DFT results

## PdMgK2F6 (C2/m), treated as non-magnetic
rev-vdW-DF2 results
E_form: -2.7 eV/atom

## Cd2PdCa (Cmcm)
anisotropic Eliashberg theory in PBEsol results
anisotropic Eliashberg Tc: 0.0 K

## TiBH (R-3m)
r²SCAN results
atomic volume: 8 Å³/atom

## PdBaO2 (Cmcm)
r²SCAN results
isotope-pure κph at T = 300 K, averaged over directions (BTE, r2SCAN): 7.25 W/m·K
Γ_4ph/Γ_total of heat-carrying phonons at 300 K (r2SCAN, BTE): 6 %

## Cs3PdH4F (P4/mmm)
HSE results
calculated band gap: 3.0 eV

## Ag2Na4Se3 (Immm)
HSE results
E_form: -0.8 eV/atom

## Pb2ScSbO6 (Fm-3m)
r²SCAN results
electron effective mass: 0.32 m₀

## Li2NaSb (Fm-3m)
HSE results
E_form: -0.7 eV/atom